Simulation summary

We ran HSEsol on a Cu dopant on an Al site (site 2 of 2) in Zr2Al4C5 (space group C2/m) (substituted fraction x = 1/12) and found that its DOS within ~0.4 eV of E_F is 0.216 states/eV per atom.
When a F dopant on an O site (site 5 of 7) in V2BaP4O14 (space group P-1) (substituted fraction x = 1/28) is calculated with PBEsol, the unit-cell edge length a is 6.227 Å, the lattice constant b is 6.276 Å, the unit-cell edge length c is 7.924 Å, the ⟨d_NN⟩ at the dopant site is 1.621 Å and the relative change in mean atomic volume is 1.575 %.
We ran HSE06 on Ag3RhCa4 (space group R-3m) and found that its DOS within ~0.4 eV of E_F is 0.392 states/eV per atom.
When a neutral Mg interstitial in MgInBi (space group F-43m) (24-atom cell, from the pure elements) is calculated with LDA (remark: doubtful: it includes the strain energy of another functional's geometry), the defect formation energy is -0.03 eV.
We ran HSE06 on a Te dopant on a S site (site 1 of 3) in a sheet of Pt2S3Se (8.33% Te doping) and found that its calculated largest spacing between adjacent energy levels near the Fermi level is 2.301 eV and its calculated energy gap between occupied and unoccupied states is 2.301 eV.
We ran N12 on a (100) film of K2NaScF6 (about 12 Å thick, with Br for the outermost F) and found that its EA is 3.52 eV.
When a (100) slab of CaRbCl3 (space group P4/mbm) (3.7 Å thick) is calculated with PBEsol, the E_vac − E_VBM is 6.57 eV.
When AgNa2I2Cl (space group Immm) is calculated with N12, the G_VRH is 7.72 GPa, the aggregate Young's modulus Y (VRH) is 20.58 GPa, the Poisson's ratio (Voigt–Reuss–Hill average) is 0.333, the polycrystalline P-wave velocity is 2.687 km s⁻¹, the polycrystalline shear wave velocity is 1.344 km s⁻¹ and the Debye temperature from elastic constants is 146.6 K.
We ran r2SCAN on Sn2Ir2Ti2LiNa (space group P-4m2) and found that its median optical transition energy E_med is 3.159 eV and its ΔH_mix relative to LiTiIrSn (F-43m) and NaTiIrSn (F-43m) is 7.980 meV atom⁻¹.
When neutral O in an interstitial position in TiHf7C8 (space group P4/mmm) (32 atoms/cell) is calculated with rev-vdW-DF2+U (remark: doubtful: the average over energy may be far from the value at the Fermi level itself, and can even change the other way), the DOS within ~0.4 eV of E_F is 0.135 states/eV per atom.
When a Mn dopant on a Cu site (site 1 of 4) in Cu7PdPt4 (space group P-3m1) (14.3% Mn doping) is calculated with LDA, the DOS within ~0.4 eV of E_F is 0.606 states/eV per atom, the spin polarisation in the vicinity of the Fermi level is 9.62 %, the total magnetization of the cell is 2.405 μB and the highest spin magnetic moment among all atomic sites is 2.029 μB.
We ran r²SCAN-L on NiIr2Sc3 (space group P4/mmm) (remark: doubtful: it includes the strain energy of another functional's geometry) and found that its formation enthalpy is -0.90 eV per atom.
When a Ga dopant on a Si site (4-fold site) in CuPd4Sr2Si3 (space group P-4m2) (substituted fraction x = 1/12) is calculated with r2SCAN, the substitutional energy is -0.13 eV.
When Sn4S3Se4Te (space group R3m) is calculated with PBEsol, the DOS within ~0.4 eV of E_F is 0.234 states/eV per atom.
When a vanadium dopant on a W site (site 2 of 3) in W3Ta3C2N4 (space group P3m1) (8.33% V doping) is calculated with rev-vdW-DF2, the DOS within ~0.4 eV of E_F is 0.160 states/eV per atom.
We ran HSE06 on a (001) slab of AlNaSe2 (space group C2/m) (16.9 Å thick) and found that its average nearest-neighbour interatomic distance is 2.474 Å, its distance between the top and bottom atomic planes of the slab is 15.82 Å and its minimum distance between any two atoms is 2.217 Å.